Task: estimate the GGA-PBEsol result for Zn₄CdSTe₄ (Cm).
Answer: theoretical band gap 0.19 eV